Simulation summary

Q: What does r²SCAN+rVV10 give for a 6-atom Nb cluster on the bare MgO(100) surface (lowest flat-lying form)?
A: The shortest Nb-Nb distance within the cluster is 2.21 Å, the shortest distance to a surface O atom is 2.19 Å, the net Bader charge on the cluster is -0.15 e, the net Hirshfeld spin moment on the cluster is 0.0 μB and the adhesion energy against the free cluster frozen in this shape (positive if bound) is 6.81 eV.